DFT results

When C6H18AlCl3N2 [Pnma] ([100] axis strained uniaxially by -1%) is calculated with HSE06+D3 (remark: doubtful), the hole effective mass (harmonic mean over directions) is 2.998 m_0. When Ag2 Cl4 Zn1 [Aem2] is calculated with DFT-PBEsol (remark: doubtful), the hole effective mass (harmonic mean over directions) is 2.617 m_0. When ordered Mg0.5Zn0.5Se [R3m] is calculated with DFT-PBEsol, the hole effective mass (harmonic mean over directions) is 0.336 m_0, the G_VRH is 19.75 GPa, the Young's modulus (Voigt–Reuss–Hill average) is 52.92 GPa, the elastic constant C11 is 87.47 GPa and the elastic constant C12 is 40.32 GPa. When C20H14S2 [P2_1/c] (at 4 gigapascals) is calculated with SCC-DFTB+LJ (tight binding) (remark: doubtful), the hole effective mass (harmonic mean over directions) is 4.403 m_0. We ran DFT-PBEsol on BiNbO4 (bismuth niobate) [Cmc2_1] ([100] axis strained uniaxially by +2%) and found that its hole effective mass (harmonic mean over directions) is 1.379 m_0, its E_strained − E_unstrained is 4.659 meV atom⁻¹ and its uniaxial stress (tension positive) is 5.564 GPa. When Ag2 Ge1 S3 [Cc] (+1.5% biaxial strain parallel to (001)) is calculated with DFT (LDA), the hole effective mass (harmonic mean over directions) is 0.219 m_0. When Li2 Mo1 Na1 O4 [P-42c] is calculated with DFT-r2SCAN, the hole effective mass (harmonic mean over directions) is 2.568 m_0, the largest local magnetic moment (spin contribution) is 0.715 Bohr magnetons, the median optical excitation energy is 7.514 eV and the configurational energy (I-42m ordering taken as zero) is 28.16 meV atom⁻¹. We ran DFT-PBEsol on Cd6 S2 Se5 Zn1 [R3m] (-2.4% biaxial strain parallel to (0001)) and found that its hole effective mass (harmonic mean over directions) is 0.194 m_0, its E_strained − E_unstrained is 9.489 meV atom⁻¹ and its average in-plane stress (tensile positive) is -2.272 GPa. We ran r2SCAN+D3(BJ) on Br4 C1 N2 S3 [Pna2_1] (at 3 gigapascals) and found that its hole effective mass (harmonic mean over directions) is 2.112 m_0. We ran DFT-PBEsol on ordered Hg0.2Zn0.8Te [R3m] ([0001] axis strained by +2%, remaining dimensions unchanged) (remark: doubtful: the gap is so narrow that the bands may be inverted) and found that its hole effective mass (harmonic mean over directions) is 0.125 m_0. We ran vdW-DF-cx on Ag1 Al5 S7 Se1 [R3m] and found that its hole effective mass (harmonic mean over directions) is 0.952 m_0. When Cu1 Ga1 O3 S1 Sr2 [P4/nmm] (+1.8% shear, axes [001] and [110]) is calculated with DFT-r2SCAN, the hole effective mass (harmonic mean over directions) is 1.058 m_0, the E_strained − E_unstrained is 0.843 meV atom⁻¹ and the shear stress τ is 1.044 GPa. We ran TASK on PbCO3 [Pmmn] (at 4 GPa) (remark: doubtful) and found that its hole effective mass (harmonic mean over directions) is 2.622 m_0. We ran WC on Mg3 Se2 Te1 [Immm] (+2% biaxial strain parallel to (010), zero out-of-plane strain) and found that its hole effective mass (harmonic mean over directions) is 0.502 m_0, its E_strained − E_unstrained is 7.954 meV atom⁻¹ and its average in-plane stress (tensile positive) is 2.622 GPa. When C4H5NO3 [P2_12_12_1] (at 3 gigapascals) is calculated with MS1 (remark: doubtful), the hole effective mass (harmonic mean over directions) is 6.744 m_0. We ran DFT-PBEsol on Ag1 Ba1 Ge1 Na1 S4 [I-4] (at the lattice parameters of NaBaAgSnS4) and found that its hole effective mass (harmonic mean over directions) is 1.452 m_0, its G_VRH is 14.65 GPa, its Young's modulus (Voigt–Reuss–Hill average) is 38.34 GPa, its elastic constant C11 is 59.57 GPa and its elastic constant C12 is 26.51 GPa. When Al1 As1 Ga5 P5 [P3m1] is calculated with DFT-r2SCAN, the hole effective mass (harmonic mean over directions) is 0.275 m_0. When C5RuSe5 [C2/c] is calculated with BEEF-vdW, the hole effective mass (harmonic mean over directions) is 1.110 m_0. We ran r2SCAN+D3(BJ) on POF [P21] (+2.4% uniaxial strain along [001]) (remark: doubtful) and found that its hole effective mass (harmonic mean over directions) is 1.101 m_0. When CS2 (carbon disulfide) [P4_2/mnm] is calculated with DFT-HSE06 (remark: doubtful), the hole effective mass (harmonic mean over directions) is 1.101 m_0. We ran BEEF-vdW on C1 I2 La2 [P-3m1] and found that its hole effective mass (harmonic mean over directions) is 1.762 m_0, its G_VRH is 10.00 GPa, its Young's modulus (Voigt–Reuss–Hill average) is 26.14 GPa, its elastic constant C11 is 68.12 GPa and its elastic constant C12 is 26.88 GPa. When PbFBr [C2/m] is calculated with rev-vdW-DF2 (remark: doubtful), the hole effective mass (harmonic mean over directions) is 1.324 m_0. When Mg1 Pb1 S1 Se1 [R3m] (ordered R3m structure with 25% unlike-atom pairs) is calculated with DFT-r2SCAN, the hole effective mass (harmonic mean over directions) is 0.307 m_0 and the configurational energy (R-3m ordering taken as zero) is 1.289 meV atom⁻¹. We ran r2SCAN+D3(BJ) on C2H3AgClN [P2_1/m] and found that its hole effective mass (harmonic mean over directions) is 2.214 m_0. When Ge1 Sc2 Te1 [I-42d] is calculated with DFT-r2SCAN, the hole effective mass (harmonic mean over directions) is 0.934 m_0. We ran r2SCAN+D3(BJ) on Cl2 H1 Y1 [P6_3/mmc] ([1-100] axis strained by +1%, remaining dimensions unchanged) and found that its hole effective mass (harmonic mean over directions) is 2.131 m_0, its E_strained − E_unstrained is 0.697 meV atom⁻¹ and its uniaxial stress (tension positive) is 1.127 GPa. We ran DFT-PBEsol on Ba1 H1 Se2 Y1 [P4/mmm] and found that its hole effective mass (harmonic mean over directions) is 0.397 m_0, its G_VRH is 30.59 GPa, its Young's modulus (Voigt–Reuss–Hill average) is 76.73 GPa, its elastic constant C11 is 136.4 GPa and its elastic constant C12 is 28.34 GPa. We ran mTASK on Br3 Ge1 [R-3] (remark: doubtful) and found that its hole effective mass (harmonic mean over directions) is 2.937 m_0. We ran HSE06+D3 on Hf1 O5 Se1 Zr1 [Pm] ([010] axis strained uniaxially by -0.5%) (remark: doubtful) and found that its hole effective mass (harmonic mean over directions) is 0.637 m_0. We ran DFT-r2SCAN on Ca1 Cd1 O1 S1 [P6_3mc] ([0001] axis strained uniaxially by +1.5%) and found that its hole effective mass (harmonic mean over directions) is 0.563 m_0. When Br3 Ir1 Te6 [R-3c] ([0001] axis strained uniaxially by -0.75%) is calculated with r2SCAN+rVV10, the hole effective mass (harmonic mean over directions) is 0.706 m_0, the E_strained − E_unstrained is 0.332 meV atom⁻¹ and the uniaxial stress (tension positive) is -0.433 GPa. We ran DFT (LDA) on Kr [P63/mmc] (at 2 GPa) and found that its hole effective mass (harmonic mean over directions) is 1.173 m_0.